PBE gives TbV4Al8 (I4/mmm, #139) a volume of 16.7 Å³ per atom. SevenNet-l3i5 (machine-learned potential) gives GaAlNP (Pmc21, #26) (+0.75% biaxial strain in the (001) plane) a volume of 15.4 Å³ per atom. r²SCAN+D3(BJ) predicts that BaAl4 (I4/mmm, #139) has a volume of 23.3 Å³ per atom. PBE gives CdZnS2 (P-4m2, #115) a volume of 22.9 Å³ per atom.